{"formula": "Ca2MgCd", "sg": "P4/mmm", "xc": "r2SCAN meta-GGA", "calculated electronic band gap [eV]": 0.00}